{"formula": "Zr5Al4", "sg": "P63/mcm", "case": "Sn substituting for Al (13-fold site), 1 in 16", "xc": "HSE06", "DOS within ~0.4 eV of E_F [states/eV per atom]": 0.611}